Si6Ge5Sn (No. 1), neutral silicon vacancy (site 4 of 6), 24-atom cell; DFT-r2SCAN; mean outward displacement of first-shell atoms from the defect site -0.588 angstrom; largest displacement magnitude among host-lattice atoms 2.191 angstrom
Ti2N2O (No. 36), (010)-oriented surface, 6.0 Å film; DFT (LDA); E_vac − E_VBM 5.06 eV
Ba2F2ClI (P4mm); DFT-PBEsol; computed energy gap 4.33 eV
MoN (molybdenum mononitride), thin film exposing the (11-20) face, about 9 Å thick; DFT-PBE; unit-cell parameter a 2.852 angstrom; lattice parameter b 4.977 angstrom; mean nearest-neighbour distance 2.123 angstrom; thickness excluding van der Waals radii 7.052 angstrom
Si2N2O (disilicon dinitride oxide) (No. 36), (010)-oriented surface, 11.0 Å film; DFT-PBE; computed lowest direct bandgap 3.342 eV
Si2GeSn (No. 156), (11-20)-oriented surface, 8.1 Å film, hydrogen-capped; DFT-PBEsol; slab thickness between the outermost non-H nuclei 6.305 angstrom; smallest separation between two non-hydrogen atoms 2.359 angstrom
Ru2Al3, (001) film, about 7 Å thick, with Co for the outermost Al; DFT-PBE; total magnetic moment per atom 1.19 μB/atom
trigonal tellurium (No. 152), substitutional arsenic, 1 in 27; rev-vdW-DF2 (remark: doubtful); energy of substitution 0.16 eV